Compound, Space group, Case, Functional, Remark, Result
3R-MoS2, R3m, interstitial N, DD-RSH-CAM, -, "r_min(N–S), charge state q = 0 1.63 Å; r_min(N–S), charge state q = -1 1.65 Å"
greenockite (CdS), -, N incorporated on the S sublattice (NS), r²SCAN+rVV10, this charge state isn't settled, "r_min(N–S), charge state q = +3 1.59 Å; displacement of N from the lattice site in charge state +3 2.48 Å; r_min(N–S), charge state q = +2 1.68 Å; displacement of N from the lattice site in charge state +2 1.37 Å; r_min(N–Cd), charge state q = 0 2.19 Å; displacement of N from the lattice site in charge state 0 0.03 Å"